Co on the Al site at the coincidence interface between NiAl(110) and Si-terminated 3C-SiC(111), most favorable segregation site, 1 solute per 1.16 nm², supercell with 10:14 surface cells, rotation angle 10.9°, in-plane strains in SiC of 1.4% and -0.6% | r2SCAN (remark: an idealized interface, with no sites tried inside the SiC) | shortest Co-Si distance from the solute 2.43 angstrom | shortest Co-Ni distance from the solute 2.51 angstrom | shortest Co-Al distance from the solute 2.58 angstrom | shortest Co-C distance from the solute 3.11 angstrom | Q_Bader(Co solute) -0.13 e | Hirshfeld magnetic moment on the Co solute atom 1.74 μ_B